Simulation summary

Ag₃C₃N₃Te₂S (Cm) by PET-MAD-S 1.6 (machine-learned potential) -> transverse speed of sound in a polycrystal 1.195 km/s, elastic Debye temperature 134.0 K
ordered GaTa₀.₅Nb₀.₅O₄ (Cm) by PBEsol -> transverse speed of sound in a polycrystal 3.281 km/s, elastic Debye temperature 473.4 K
TiAl₃Co₄ (Im3̄m) by PET-OMat-S (machine-learned potential) -> transverse speed of sound in a polycrystal 3.333 km/s, elastic Debye temperature 485.4 K
ordered Ta₂W₀.₅Mo₀.₅ (Amm2) by EAM (force field) -> transverse speed of sound in a polycrystal 2.298 km/s, elastic Debye temperature 297.2 K
Cu2Pb3GeAs6 (P1) by MACE-MPA-0 (machine-learned potential) -> transverse speed of sound in a polycrystal 1.401 km/s, elastic Debye temperature 157.5 K
K₃Au₃H₄F₂ (Cm) by r²SCAN -> transverse speed of sound in a polycrystal 0.788 km/s, elastic Debye temperature 95.76 K
HfTi₂Te₃H₆ (Cm) by PET-MAD-S 1.6 (machine-learned potential) -> transverse speed of sound in a polycrystal 2.208 km/s, elastic Debye temperature 311.5 K
Mg₂La₃Zn (Cmmm) by PBEsol -> transverse speed of sound in a polycrystal 2.080 km/s, elastic Debye temperature 226.6 K